{"compound": "•Si≡O_3 centre near the Si(001)/SiO2 interface (model 2)", "system": "2.6 Å into the amorphous SiO2 from interface 1, total charge 0, reaction: Si• + HF → Si-F + H", "method": "HSE06 + transition-state theory with a kT/h prefactor", "remark": "one path at one site in one model; the released atom ends up bonded, not free; may include a change elsewhere in the stack; the reactants have a lower arrangement; not checked against measurements", "order of magnitude, log10(k/s⁻¹), of the forward rate with zero-point vibrational energy correction at 125 °C": 8.9, "order of magnitude, log10(k/s⁻¹), of the forward rate with zero-point vibrational energy correction at 400 °C": 10.8}
{"compound": "(Si2Ga)≡N• dangling bond near the Si3N4/polar GaN interfaces", "system": "1.1 Å into the amorphous Si3N4 from interface 1, the Ga face, (0001), of GaN against Si3N4, total charge 0, reaction: N-H → bare N + H on a nearby anion", "method": "r2SCAN + transition-state theory with a kT/h prefactor", "remark": "one path at one site in one model; not checked against measurements", "order of magnitude, log10(k/s⁻¹), of the forward rate with zero-point vibrational energy correction at 125 °C": -14.2, "order of magnitude, log10(k/s⁻¹), of the forward rate with zero-point vibrational energy correction at 400 °C": -2.9, "zero-point-corrected log10 of the reverse reaction rate in s⁻¹ at 125 °C": -11.7, "zero-point-corrected log10 of the reverse reaction rate in s⁻¹ at 400 °C": -1.4}
{"compound": "SiO2 on Si0.75Ge0.25(001) strained to Si", "system": "Si dangling bond (backed by two Si and one Ge, a centre of the Pb family) near the interface, 0.9 Å into the Si0.75Ge0.25 from interface 1, total charge 0, reaction: Si• + HF → Si-F + H", "method": "HSE06 + transition-state theory with a kT/h prefactor", "remark": "one path at one site in one model; the released atom ends up bonded, not free; not checked against measurements", "order of magnitude, log10(k/s⁻¹), of the forward rate with zero-point vibrational energy correction at 125 °C": -3.8, "order of magnitude, log10(k/s⁻¹), of the forward rate with zero-point vibrational energy correction at 400 °C": 3.3}
{"compound": "a Ge dangling bond (backed by two Ge and one O) near the interface of GeO2 on Ge(001)", "system": "0.9 Å into the Ge from interface 1, total charge 0, reaction: Ge• + H2 → Ge-H + H", "method": "r2SCAN+rVV10 + transition-state theory with a kT/h prefactor", "remark": "one path at one site in one model; the released atom ends up bonded, not free; not checked against measurements", "order of magnitude, log10(k/s⁻¹), of the forward rate with zero-point vibrational energy correction at 125 °C": -1.4, "order of magnitude, log10(k/s⁻¹), of the forward rate with zero-point vibrational energy correction at 400 °C": 4.7}